Simulation summary

| formula | space group | functional | magnetic moment [μ_B/atom] |
|---|---|---|---|
| orthorhombic Hf2GeN4 | Pnma | r²SCAN | 0.00 |
| monoclinic K4BN2Cl | P2_1/m | r²SCAN | 0.00 |
| monoclinic GeSb2Se6 | C2/m | r2SCAN+rVV10 | 0.00 |
| triclinic BaCaPd2O5 (barium calcium palladium oxide) | P-1 | r²SCAN | 0.00 |
| orthorhombic GeS2 (germanium disulfide) | Pmc2_1 | r2SCAN+rVV10 | 0.00 |
| tetragonal SrNi2As2 (strontium nickel arsenide) | I4/mmm | r²SCAN | 0.00 |
| tetragonal Na3AlOs2Si2O12 | I4_1/acd | r²SCAN | 0.00 |
| monoclinic SnOS | Pm | r2SCAN+rVV10 | 0.00 |
| orthorhombic TaOs8C (tantalum osmium carbide) | Cmcm | r²SCAN | 0.00 |
| trigonal SiO(SO3) | P3m1 | r2SCAN+rVV10 | 0.00 |
| V3Te2Se | C2/m | r2SCAN+rVV10 | 0.00 |
| monoclinic ReMnGe2 (rhenium manganese germanide) | P2_1/c | r²SCAN | 0.00 |